First-principles data

## Ag7Cd4Cu (space group P-3m1)
PBE results
electronic DOS in a window of about ±0.4 eV centered on the Fermi energy: 0.341 states/eV per atom

## Al2CaGe2 (space group P-3m1), Zn-on-Al substitution, 1 in 12
PBE results
electronic DOS in a window of about ±0.4 eV centered on the Fermi energy: 0.142 states/eV per atom

## AgH2LiPd (space group Cmcm)
WC results
electronic DOS in a window of about ±0.4 eV centered on the Fermi energy: 0.124 states/eV per atom

## Fe2MnNi5Pd4 (space group Pmm2), Co-on-Ni substitution (next to 4 Fe, 4 Ni and 4 Pd), 5% Co
PBEsol results
electronic DOS in a window of about ±0.4 eV centered on the Fermi energy: 0.829 states/eV per atom
spin polarization ratio near the Fermi energy: -40.09 %
total magnetic moment per cell: 57.79 μ_B
maximum site-projected spin moment: 3.425 μ_B

## Al4CoNiRu2 (space group R-3m), neutral antisite Al on the Co sublattice, 32-atom cell
SCAN results
electronic DOS in a window of about ±0.4 eV centered on the Fermi energy: 0.288 states/eV per atom

## FeCoP (space group Pnma)
PBEsol results
remark: doubtful: the average over energy may be far from the value at the Fermi level itself, and can even change the other way
electronic DOS in a window of about ±0.4 eV centered on the Fermi energy: 0.646 states/eV per atom

## ordered Hf0.5Zr0.5Mo2 (space group F-43m)
PBE results
electronic DOS in a window of about ±0.4 eV centered on the Fermi energy: 0.623 states/eV per atom

## C5MoSi4 (space group P3m1), neutral Si self-interstitial, 40-atom cell
GFN1-xTB (tight binding) results
electronic DOS in a window of about ±0.4 eV centered on the Fermi energy: 0.226 states/eV per atom

## ordered LiGaSi0.5Ge0.5 (space group P-4m2)
optB86b-vdW results
electronic DOS in a window of about ±0.4 eV centered on the Fermi energy: 0.053 states/eV per atom
energy of mixing ΔE_mix (reference states: LiGaSi and LiGaGe, both in space group F-43m): 3.040 meV per atom

## Ge2PbSn (space group Pmm2)
PBE+D3 results
electronic DOS in a window of about ±0.4 eV centered on the Fermi energy: 0.211 states/eV per atom

## ScTaPb4 (space group F222)
LDA results
electronic DOS in a window of about ±0.4 eV centered on the Fermi energy: 0.604 states/eV per atom

## HfSnS4, Cl substituting for S (next to 2 Hf and 1 Sn) in a sheet, 12.5% Cl
WC results
electronic DOS in a window of about ±0.4 eV centered on the Fermi energy: 0.159 states/eV per atom

## CNNbZr (space group P4/mmm), vanadium-on-Zr substitution, 25% V
PBEsol results
electronic DOS in a window of about ±0.4 eV centered on the Fermi energy: 0.422 states/eV per atom

## ReS4Sn (space group P-6m2)
PBE+D3(BJ) results
remark: doubtful: the average over energy may be far from the value at the Fermi level itself, and can even change the other way
electronic DOS in a window of about ±0.4 eV centered on the Fermi energy: 0.342 states/eV per atom

## vanadium arsenide (space group P6_3/mmc)
WC results
electronic DOS in a window of about ±0.4 eV centered on the Fermi energy: 0.724 states/eV per atom

## La2Ni3PdZn3Ge3 (space group P3m1)
PBE results
electronic DOS in a window of about ±0.4 eV centered on the Fermi energy: 0.518 states/eV per atom

## AsMg6Sn (space group Amm2)
vdW-DF-cx results
electronic DOS in a window of about ±0.4 eV centered on the Fermi energy: 0.363 states/eV per atom

## CrMoN2 (space group P6_3/mmc)
LDA results
electronic DOS in a window of about ±0.4 eV centered on the Fermi energy: 0.608 states/eV per atom

## CoNi3Si6Ti2 (space group Amm2), neutral Ni vacancy (site 1 of 2), 24-atom cell
LDA results
remark: doubtful: the average over energy may be far from the value at the Fermi level itself, and can even change the other way
electronic DOS in a window of about ±0.4 eV centered on the Fermi energy: 0.395 states/eV per atom

## GeHgN2 (space group P3m1)
MS2 results
electronic DOS in a window of about ±0.4 eV centered on the Fermi energy: 0.143 states/eV per atom

## CoNiSi4 (space group P-1)
r2SCAN results
electronic DOS in a window of about ±0.4 eV centered on the Fermi energy: 0.168 states/eV per atom

## Au4Th3 (space group R-3)
r2SCAN results
electronic DOS in a window of about ±0.4 eV centered on the Fermi energy: 0.882 states/eV per atom

## CoGe2Pt3Si2 (space group Pm), neutral antisite Pt on the Co sublattice, 32-atom cell
PBE results
electronic DOS in a window of about ±0.4 eV centered on the Fermi energy: 0.267 states/eV per atom

## CdLi2Pd (space group Fm-3m)
LDA results
electronic DOS in a window of about ±0.4 eV centered on the Fermi energy: 0.261 states/eV per atom

## HfS2Se2Sn, Sb-on-Sn substitution in a sheet, 25% Sb
PW91 results
electronic DOS in a window of about ±0.4 eV centered on the Fermi energy: 0.142 states/eV per atom

## AlNiY (space group P-62m), neutral antisite Al on the Ni sublattice (9-fold site), 27-atom cell
WC results
electronic DOS in a window of about ±0.4 eV centered on the Fermi energy: 0.683 states/eV per atom

## Cr2AlB2 (space group Cmmm), Zn substituting for Al, 1 in 5
PBEsol results
electronic DOS in a window of about ±0.4 eV centered on the Fermi energy: 0.591 states/eV per atom

## Hf4C3N (space group Pm-3m), Ti substituting for Hf (next to 4 C and 2 N), 1 in 16
PBE results
electronic DOS in a window of about ±0.4 eV centered on the Fermi energy: 0.195 states/eV per atom

## Cu4MgSn (space group F-43m), neutral antisite Sn on the Cu sublattice, 24-atom cell
PBEsol results
electronic DOS in a window of about ±0.4 eV centered on the Fermi energy: 0.234 states/eV per atom

## barium iron niobate (space group P4/mmm), Ca-on-Ba substitution, 1 in 6
PBEsol results
remark: not the ground state
electronic DOS in a window of about ±0.4 eV centered on the Fermi energy: 0.235 states/eV per atom
spin polarization ratio near the Fermi energy: -36.99 %
total magnetic moment per cell: 11.44 μ_B
maximum site-projected spin moment: 3.062 μ_B

## ordered PdSe1.5S0.5 (space group P2_1), Bi-on-Se substitution (site 3 of 3), 16.7% Bi
PBE+rVV10L results
electronic DOS in a window of about ±0.4 eV centered on the Fermi energy: 0.450 states/eV per atom

## antiperovskite Ti3InC (space group Pm-3m), Ta substituting for Ti, 16.7% Ta
PBEsol results
electronic DOS in a window of about ±0.4 eV centered on the Fermi energy: 0.751 states/eV per atom